Simulation summary

* tungsten: DFT (LDA) DOS within ~0.2 eV of E_F 0.475 states/eV per atom, Fermi velocity averaged over the Fermi surface 8.426 10⁵ m/s, shear modulus (VRH average) 160.8 GPa, E_Hill 416.4 GPa, C11 570.0 GPa, C12 220.9 GPa [measured: shear modulus 150 GPa (approximate), Young's modulus 411 GPa (isotropic), C11 523.3 GPa (single crystal, 298 K), C12 206 GPa (single crystal)]
* ZrTi₂Nb₂N₅ in R3m, no. 160, ε_[0001] = -1.2%, uniaxial: DFT (r2SCAN) volume per atom 10.5 Å^3/atom